First-principles data

MnFe2Pt2Co (P4/mmm) by r2SCAN → ΔHf -0.4 eV per atom
Sr2ZnPAs (Cmc21) by PBEsol → ΔHf -1.0 eV per atom
BeZn3S4 (P-43m) by PET-MAD-S 1.6 (machine-learned potential) → ΔHf -1.1 eV per atom
VNi4Si5 (P3m1) by PBEsol → ΔHf -0.4 eV per atom
MgZnSe2 (I-42d) by optB86b-vdW → ΔHf -1.0 eV per atom
HgCu3S3Te (P3m1) by MACE-MPA-0 (machine-learned potential) → ΔHf -0.1 eV per atom
Co9CuSn2 (P-3m1) by MACE-MPA-0 (machine-learned potential) → ΔHf 0.2 eV per atom
LaCaPO (R-3m) by PBEsol → ΔHf -2.1 eV per atom
NaAlSiO4 (C2) by LDA (remark: doubtful: it includes the strain energy of another functional's geometry) → ΔHf -3.0 eV per atom [measured: NaAlSiO4 (nepheline, P63): formation enthalpy = -2088 kJ/mol, or -3.0915 eV/atom (298 K)]
Ta5AgIn4 (P4/mmm) by WC (remark: doubtful: it includes the strain energy of another functional's geometry) → ΔHf 0.2 eV per atom
cinnabar (HgS) (P3221) by vdW-DF3-opt1 → ΔHf -0.2 eV per atom [measured: formation enthalpy = -58.2 kJ/mol (298 K, red form)]
Ba3Cu (Cmmm) by LDA (remark: doubtful: it includes the strain energy of another functional's geometry) → ΔHf 0.2 eV per atom
Fe3Pd4Si (I4/mmm) by HSE06 (remark: not the ground state) → ΔHf -0.4 eV per atom
Ba2SrI6 (P-62m) by HSE06 → ΔHf -2.0 eV per atom
C10H8Br2Cl2Sb2Pt (P-1) by rev-vdW-DF2 (remark: doubtful: it includes the strain energy of another functional's geometry) → ΔHf 0.1 eV per atom
CaRuSi3 (Cmmm) by PET-OMat-S (machine-learned potential) → ΔHf -0.4 eV per atom
BaAu3Cu2 (P6/mmm) by TM → ΔHf -0.3 eV per atom
GaPbIO6 (P312) by LDA → ΔHf -1.2 eV per atom
Mg2SnTe3 (P-3m1) by MACE-MPA-0 (machine-learned potential) → ΔHf -0.6 eV per atom
Ir2NiSi2 (P3m1) by LAK (remark: doubtful: it includes the strain energy of another functional's geometry) → ΔHf -0.2 eV per atom
TaRuN (P4/nmm) by r2SCAN → ΔHf -0.7 eV per atom
AlGaS2Se (Cmc21) by MACE-MPA-0+D3(BJ) (machine-learned potential) → ΔHf -0.9 eV per atom
TaW3S5Te3 (P3m1) by HSE06+D3(BJ) (remark: doubtful: it includes the strain energy of another functional's geometry) → ΔHf -0.7 eV per atom
LuCuCdAs2 (P3m1) by r2SCAN+D3(BJ) (remark: doubtful: it includes the strain energy of another functional's geometry) → ΔHf -0.7 eV per atom